monoclinic HfO$_{2}$($\bar{1}$11) fluorinated to 18.3 F atoms/nm², C atom (bonded to 3 F and C) of intact adsorbed CF3COOH, adsorbed at a surface density of 0.76 × 10¹⁴ per cm² / r²SCAN+rVV10 (remark: the surface is metastable, as it has a lower form; a bond of the surface opens) / minimum C–F bond length: 1.32 angstrom / length of the longest carbon–fluorine bond: 1.34 angstrom / bond distance R(C–C): 1.55 angstrom / vertical distance above the highest heavy atom of the adsorbate-free surface: 2.1 angstrom